Crystal  Symmetry  Functional  ΔH_f [eV atom⁻¹]  experiment
Cs3Rb2CuSb2  R-3m  r2SCAN+D3(BJ)-ATM+SOC  -0.51  -
hexagonal aluminum oxide (Al2O3)  P6_3/mmc  r2SCAN meta-GGA  -3.21  Al2O3 (hexagonal, R-3c): formation enthalpy -1675 kJ/mol, or -3.472 eV/atom (298.15 K)